SevenNet-l3i5+D3(BJ) (machine-learned potential) predicts that ordered GaTe<sub>0.5</sub>Se<sub>0.5</sub> (R3m, no. 160) (-1.5% (0001) biaxial strain) has an atomic volume of 27.3 Å3/atom.
PET-OMAD-S (machine-learned potential) predicts that N<sub>4</sub>Nb<sub>2</sub>RuTi (Pmm2, no. 25) has an atomic volume of 10.7 Å3/atom.
DFT-LDA gives Hg<sub>5</sub>Se<sub>4</sub>Te<sub>2</sub>Zn (P3m1, no. 156) an atomic volume of 28.9 Å3/atom.
PBEsol+D3 predicts that ordered MgAl<sub>0.5</sub>Ga<sub>1.5</sub>O<sub>4</sub> (R-3m, no. 166) has an atomic volume of 10.3 Å3/atom.
GFN1-xTB (tight binding) gives CSi<sub>3</sub> (Pmmn, no. 59) an atomic volume of 16.1 Å3/atom.
r²SCAN+rVV10 gives S<sub>2</sub>Sb<sub>2</sub>Se (R-3m, no. 166) (-0.75% (0001) biaxial strain) an atomic volume of 25.1 Å3/atom.
EAM (force field) predicts that Mo6PtCu (Pm-3) has an atomic volume of 15.7 Å3/atom.
PET-OMAD-S+D3(BJ) (machine-learned potential) predicts that AsCaCdCl (R-3m, no. 166) has an atomic volume of 22.9 Å3/atom.
BEEF-vdW gives Sc3CuZn3Si2 (P-62m) an atomic volume of 16.6 Å3/atom.
OFR2 gives BInNiRh<sub>2</sub> (P4/mmm, no. 123) an atomic volume of 13.0 Å3/atom.
r2SCAN meta-GGA gives Al<sub>3</sub>P<sub>2</sub>Sb (I-4m2, no. 119) (+2% (001) biaxial strain) an atomic volume of 23.6 Å3/atom.
MACE-MPA-0 (machine-learned potential) gives HfCuIn (P63/mmc) an atomic volume of 18.3 Å3/atom.
r2SCAN meta-GGA gives ZrRu6P4 (P-6m2) an atomic volume of 13.7 Å3/atom.
r2SCAN meta-GGA predicts that Al<sub>2</sub>La<sub>4</sub>O (I4/mmm, no. 139) has an atomic volume of 28.9 Å3/atom.
optB88-vdW gives SiTaTi (P4/nmm, no. 129) an atomic volume of 16.8 Å3/atom.
MS1 predicts that CdZn3S4 (Amm2) (-1.6% biaxial strain in the (001) plane) has an atomic volume of 21.0 Å3/atom.